{"formula": "the Σ3 (771)/(113)[1-10] asymmetric tilt grain boundary in fcc Rh", "xc": "r²SCAN", "d_min(Rh-Rh) [Å]": 2.57}